{"compound": "NiAs-type baria(10-10)", "space_group": "P6_3/mmc, #194", "system": "16.2 Å thin film", "method": "rigid-ion Morse (force field)", "E_surf [J m-2]": 0.8}